DFT results

With MACE-MPA-0 (machine-learned potential), we obtain for A15 triniobium tin (+1.6% uniaxial strain along [001]) a total energy per atom referenced to zero strain of 2.633 meV per atom and an axial stress under uniaxial loading (tensile positive) of 2.768 GPa. With r²SCAN, we obtain for sphalerite zinc telluride (+4.5% shear strain between [001] and [110]) a total energy per atom referenced to zero strain of 6.082 meV per atom and a tangential stress of 1.516 GPa. Calculations on MgNaAgSnS₄ (space group I-4) (+2.4% uniaxial strain along [001], other dimensions held) with GGA-PBEsol yield a total energy per atom referenced to zero strain of 2.340 meV per atom and an axial stress under uniaxial loading (tensile positive) of 1.272 GPa. With GGA-PBEsol, we obtain for Be₄Se₃O (space group P-43m) (+2% uniaxial strain along [110]) a total energy per atom referenced to zero strain of 2.753 meV per atom and an axial stress under uniaxial loading (tensile positive) of 3.154 GPa.